{"compound": "YSc2Sb3", "space_group": "I4/mmm", "method": "r2SCAN meta-GGA", "formation enthalpy [eV/atom]": -1.20}
{"compound": "HfZr4N5", "space_group": "I4/mmm", "method": "PET-OMat-S (machine-learned potential)", "formation enthalpy [eV/atom]": -1.81}
{"compound": "CsKTl2Se4", "space_group": "I422", "method": "HSE06 hybrid DFT", "formation enthalpy [eV/atom]": -0.74}
{"compound": "ScGeO", "space_group": "P4/nmm", "method": "r2SCAN meta-GGA", "formation enthalpy [eV/atom]": -2.27}
{"compound": "MgHf5Ir6", "space_group": "Immm", "method": "PET-OMat-S (machine-learned potential)", "formation enthalpy [eV/atom]": -0.90}
{"compound": "Fe2NiZnN", "space_group": "P4/mmm", "method": "vdW-DF-cx", "remark": "doubtful: it includes the strain energy of another functional's geometry", "formation enthalpy [eV/atom]": -0.20}
{"compound": "HfZr3S6Se2", "space_group": "Cm", "method": "MACE-MPA-0+D3(BJ) (machine-learned potential)", "formation enthalpy [eV/atom]": -1.58}
{"compound": "Co2Pt2Cu5", "space_group": "Imm2", "method": "r2SCAN meta-GGA", "formation enthalpy [eV/atom]": -0.03}
{"compound": "Au9In3Bi2Sb", "space_group": "R3", "method": "vdW-DF3-opt2", "remark": "doubtful: it includes the strain energy of another functional's geometry", "formation enthalpy [eV/atom]": -0.04}
{"compound": "V2O5", "space_group": "P21/c", "system": "sheet, 1 layer", "method": "rVV10", "formation enthalpy [eV/atom]": -2.33}
{"compound": "HfTi5Te18", "space_group": "P1", "method": "rVV10", "formation enthalpy [eV/atom]": -0.45}
{"compound": "LaSn2O6", "space_group": "I-42m", "method": "DFT-LDA", "formation enthalpy [eV/atom]": -2.01}